Calculated properties

We ran rev-vdW-DF2 on AgCrP2S6 (P2/c) (+1.2% strain applied along the [001] axis) (remark: not the ground state) and found that its effective mass of electrons is 1.49 m_0.

We ran DFT-r2SCAN on ZrMo2Mn (F-43m) (on the lattice of TiMo2Mn) and found that its electronic density of states near the Fermi level (within about 0.2 eV) is 0.500 states/eV per atom, its average v_F is 5.351 10⁵ m/s, its spin polarization near the Fermi level is -44.32 % and its maximum spin magnetic moment on a single atom is 1.132 μB.

We ran OFR2 on Ta4IrZn3 (Pmmm) and found that its electronic density of states near the Fermi level (within about 0.2 eV) is 0.487 states/eV per atom.

We ran r2SCAN+SOC on Al4N2AsSb (Pmm2) (+1% isotropic strain within the (100) plane) and found that its calculated band gap E_g is 0.0 eV.

We ran DFT-HSE06 on HfV2WO10 (P4) (at 7.5 gigapascals) and found that its calculated smallest direct gap is 2.551 eV and its median optical transition energy is 7.771 eV.

We ran DFT-PBEsol on Au2In2Bi (P3m1) (with the lattice vectors of Au2In2Sb) and found that its calculated band gap E_g is 0.0 eV.

When AsOF (P21) (-1% isotropic strain within the (010) plane) is calculated with rev-vdW-DF2, the longest F–X distance (X = first-shell neighbor) is 1.827 Å and the relative change in the (010) interplanar spacing is 0.559 %.

When rocksalt GaAs (with the lattice vectors of GaP) is calculated with LDA (VWN), the electronic density of states near the Fermi level (within about 0.2 eV) is 0.486 states/eV per atom and the average v_F is 10.09 10⁵ m/s.

We ran DFT-r2SCAN on Ti3Nb2V2N7 (R3m) (+2.25% isotropic strain within the (0001) plane) and found that its relative change in the (0001) interplanar spacing is -2.105 %.

When GeSe2 (Fdd2) (-2.4% biaxial strain in the (100) plane) is calculated with DFT-PBEsol, the mean atomic volume is 28 Å3/atom.

When KRuO3 (P21/c) (+1% isotropic strain within the (001) plane) is calculated with DFT-HSE06 (remark: doubtful: two programs disagree under PBEsol), the maximum spin magnetic moment on a single atom is 0.493 μB.

When Ta3Nb4Fe (P4/mmm) (ferromagnetic (110) planes stacked antiferromagnetically) is calculated with DFT-r2SCAN (remark: doubtful: it includes the strain energy of another functional's geometry), the energy relative to the ferromagnetically initialized state is 148.7 meV per Fe atom.

We ran DFT-PBEsol on V2CrRh9 (P4/mmm) and found that its transverse sound velocity v_t of the polycrystalline aggregate is 3.958 km/s and its Debye temperature derived from elastic moduli is 553.0 K.

We ran MACE-MPA-0 (machine-learned potential) on La2CrCo3P4 (P-4m2) and found that its formation energy from the elements is -0.9 eV/atom.

We ran PET-OMat-S+D3(BJ) (machine-learned potential) on Ga6TeSe2S3 (P3m1) and found that its elastic stiffness c44 is 9.26 GPa and its Poisson's ratio (Voigt–Reuss–Hill average) is 0.249.

We ran DFT (LDA) on ordered Si1.5Ge0.5C (Cm) (+0.75% isotropic strain within the (001) plane) and found that its mean atomic volume is 13 Å3/atom.